With LDA, we obtain for a 2D slab of CdGeSe2 (remark: doubtful) an electron affinity (EA) of 5.80 eV. With HSE, we obtain for a 2D slab of germanium(II) selenide (+1% in-plane uniaxial strain perpendicular to the shortest lattice vector) an electron affinity (EA) of 3.16 eV. With GGA-PBEsol, we obtain for a sheet of MgCdCl4 an electron affinity (EA) of 3.64 eV. Calculations on a 2D slab of ordered W0.5Mo0.5S2 (strained +2.25% along both in-plane axes) with GGA-PBEsol yield an electron affinity (EA) of 4.38 eV. With r²SCAN, we obtain for a 2D slab of ordered W0.25Mo0.75S0.25Se1.75 (strained -2% along both in-plane axes) (remark: doubtful) an electron affinity (EA) of 3.85 eV. Calculations on a sheet of MoSe2 with GGA-PBEsol yield an electron affinity (EA) of 3.79 eV. Calculations on a 2D slab of GeSSe with HSE06@PBE (remark: doubtful) yield an electron affinity (EA) of 5.27 eV. Calculations on a 2D slab of tin(II) oxide with LDA yield an electron affinity (EA) of 2.75 eV. With GGA-PBE, we obtain for a sheet of Sn2SiGeSe8 (+4.8% biaxial strain in its plane) an electron affinity (EA) of 5.89 eV. Calculations on a 2D slab of Bi3SbS6 with HSE (remark: doubtful) yield an electron affinity (EA) of 5.04 eV. With HSE, we obtain for a 2D slab of platinum disulphide (lattice parameters set to PtSe2 values) an electron affinity (EA) of 4.72 eV. With GGA-PBE, we obtain for a 2D slab of ordered Bi2Se0.5S2.5 (remark: doubtful) an electron affinity (EA) of 5.28 eV. With r²SCAN, we obtain for a 2D slab of ordered W0.5Mo0.5Te2 an electron affinity (EA) of 3.86 eV. Calculations on a 2D slab of SnSSe with PW91 (remark: doubtful) yield an electron affinity (EA) of 5.20 eV. With HSE03, we obtain for a sheet of TiS2 an electron affinity (EA) of 5.60 eV. Calculations on a 2D slab of ZnMgPI (+2% in-plane uniaxial strain perpendicular to the shortest lattice vector) with PBE+D3(BJ) (remark: doubtful) yield an electron affinity (EA) of 2.17 eV. With PBE+SOC, we obtain for a sheet of MoO3 (+0.75% biaxial strain in its plane) an electron affinity (EA) of 6.49 eV. Calculations on a 2D slab of dibismuth tritelluride (strained -1% along both in-plane axes) with PBE+D3(BJ) yield an electron affinity (EA) of 4.19 eV. Calculations on a 2D slab of ordered Mo0.5W0.5STe with r2SCAN+rVV10 (remark: doubtful) yield an electron affinity (EA) of 4.81 eV. With GGA-PBE, we obtain for a 2D slab of Y2OSe2 an electron affinity (EA) of 4.57 eV. Calculations on a 2D slab of tungsten(IV) selenide (lattice parameters set to WS2 values) with GGA-PBEsol yield an electron affinity (EA) of 3.56 eV. With r²SCAN, we obtain for a sheet of ZrSSe (remark: doubtful) an electron affinity (EA) of 5.71 eV. Calculations on a 2D slab of ZnSnS2 (lattice parameters set to SnZnSe2 values) with PBE0@PBE (remark: doubtful) yield an electron affinity (EA) of 4.24 eV. Calculations on a 2D slab of indium(II) telluride (lattice parameters set to InSe values) with PBE+D3(BJ)+SOC yield an electron affinity (EA) of 3.71 eV.